We ran ωB97M-V//r2SCAN+rVV10 on the reaction Al(Me2amd)* + 2 F* → Al vacancy + AlF2(Me2amd)(g) (Me2amd = N,N'-dimethylacetamidinate) at a top Al atom (originally bonded to 6 F) on α-AlF3(01-12) at its sixfold site (1.92 nm² cell) (remark: not checked against measurements) and found that its energy change on desorption of the etch product is 6.13 eV. When a surface O atom (bonded to H and Zn, and to Ta of the adsorbate; donating an H bond to O; 0.4 Å above the adsorbate-free surface's top heavy atom) beside the adsorbed product of the step O-H* + Ta(NMe2)5 → O-Ta(NMe2)4* + HNMe2 on hydroxylated (0001) surface of wurtzite ZnO with 5.6 bridging OH groups per nm² (adsorbate coverage of 0.92 per nm²) is calculated with r2SCAN on r2SCAN+rVV10 geometries (remark: the slab has an unscreened polarization field; the product may have lower forms), the atoms-in-molecules (AIM) charge on O in the ground state is -1.32 e and the Bader charge of O with the core hole (hole charge included) is -1.04 e.